DFT results

Calculations on AlMe3 adsorbed on α-cristobalite SiO2(101) with 4.9 Si-CH3 per nm² (adsorbed without dissociation, 0.61/nm²) with rev-vdW-DF2//r²SCAN+rVV10 (remark: not checked against measurements; counts from the monomer, though the vapour can be largely dimers) yield an adsorption energy (negative if bound) of -0.36 eV.
With HSE06 (partly with r²SCAN force constants) + T-matrix and Boltzmann transport, we obtain for an O(N) center in beta-silicon nitride (space group P6_3/m) (N 2c site on the threefold axis, -1 charge state, free-carrier scattering neglected, defect concentration 1 × 10²⁰ cm⁻³, directionally averaged) (remark: the same calculation in r2SCAN missed its lab check on dopants that give free carriers; this method makes the pure crystal's conductivity far too high) a lattice thermal conductivity at 300 K (with only the defect's mass change) of 203 W/(m K).
With r²SCAN+rVV10, we obtain for H2S/Si(111)-(2×2) adatom/rest-atom reconstruction (bare) (adsorbed without dissociation, 0.65/nm²) (remark: at best metastable, as a reacted form is lower in r2SCAN+rVV10) a deformation energy of the surface of 0.00 eV, a deformation energy of the adsorbate of 0.00 eV, an interaction energy of the deformed adsorbate and surface of -0.35 eV, a nonlocal dispersion term of the adsorption energy of -0.14 eV, a zero-point energy change on adsorption of 0.03 eV and a highest harmonic wavenumber of the adsorbate of 2676 cm-1.
Calculations on Ti-site co-substituted SrTiO3 perovskite (1 In + 1 Nb, 4-f.u. cell) (stress-free P1 structure, lowest-energy arrangement identified) with r²SCAN+rVV10 (remark: not checked against measurements) yield a mean bond length of Nb of 1.975 Å, a shortest bond of Nb of 1.949 Å, an effective coordination number of Nb of 5.9, a largest displacement of Nb from its ideal site of 0.04 Å and a largest displacement of O from its ideal site of 0.50 Å.
Calculations on the elementary step BH3* → BH2* + H* on F-covered Mo(110) with 7.1 preadsorbed F atoms per nm² (surface cell area 1.12 nm²) with RPBE//rev-vdW-DF2 (remark: not checked against measurements; the layer rearranges into a higher form than its reference, and a lower one may exist) yield a reaction energy (each species adsorbed separately) of 0.04 eV.
With HSE06 on r²SCAN+rVV10 geometries, we obtain for zinc blende AlN with In on 8.33% of the cation sites (stress-free, one quasi-random Al44In4N48 cell) (remark: not checked against measurements) a highest filled level relative to the wurtzite phase's (aligned at the anions) of -0.16 eV and a lowest empty level relative to the wurtzite phase's (aligned at the anions) of -0.38 eV.
With ωB97M-V//r²SCAN+rVV10, we obtain for SiI4 adsorbate on non-crystalline HfO2 with an areal density of 6.7 OH groups per nm² (adsorbed without dissociation, 0.84/nm²) (remark: not checked against measurements; one small patch, and a learned potential made the glass; at best metastable, as a reacted form is lower in r2SCAN+rVV10) an adsorption energy (negative if bound) of -1.68 eV.
Calculations on the band of the antisymmetric Hf-N stretch of N bonded to two C and Hf (mixed with the rock of CH3 bonded to N; one mode per cell) at the reacting site after the step O-H* + Hf(NMe2)4 → O-Hf(NMe2)3* + HNMe2 on Ge(100)-(2×1) surface made up of H–Ge–Ge–OH dimers with all OH groups on one side of the row (cell area 1.3 nm²) with PBEsol (remark: the product may have lower forms) yield a mean length of the stretching bonds of 2.019 Å.